Calculated properties

ordered In₀.₂Ga₀.₄Al₀.₄Sb in I-4m2, no. 119
functional: HSE06
remark: without LO-TO splitting
highest phonon wavenumber at q = 0 (without LO–TO splitting): 336 1/cm